Calculated properties

Q: What does DFT (r2SCAN) give for substitutional Ge on the Si site (Ge_Si) in orthorhombic Pt3Si (site fraction 1/8)?
A: The substitution energy is 1.03 eV.

Q: What does hybrid DFT (HSE06) give for K4Si2As3P in Cm (remark: doubtful: it includes the strain energy of another functional's geometry)?
A: The energy of mixing from K2SiP2 and K2SiAs2 in the Ibam structure is 1.348 meV/atom.

Q: What does TASK give for the (11-20) surface of LaOH in R-3m (4.0 Å film) (remark: doubtful)?
A: The calculated smallest direct gap is 4.687 eV.

Task: estimate the DFT-PBEsol result for the (110) face of Nb2Ca2O7 in C2/m (slab thickness = 5.5 Å).
Answer: electron affinity 2.97 eV

Q: What does rev-vdW-DF2 give for the neutral Se self-interstitial (Se_i) in Pt4SSe5Te2 in P1 (24-atom supercell)?
A: The density of states within about 0.4 eV of the Fermi level is 0.287 states/eV per atom.

Q: What does DFT-PBEsol give for a neutral Sn monovacancy (V_Sn) (site 1 of 2) in ordered Sn0.2Ge0.4Si0.4 in Imm2 (30-atom supercell, elemental reference states)?
A: The formation energy is 2.35 eV.

Task: estimate the AM05 result for wurtz-stannite CdAg2SiS4 (remark: doubtful: it includes the strain energy of another functional's geometry).
Answer: formation energy -0.41 eV per atom

Task: estimate the PET-OMat-S (machine-learned potential) result for Y3AuZn2 in P4/mmm.
Answer: lowest optical phonon at the zone centre (negative if imaginary) 60.77 cm⁻¹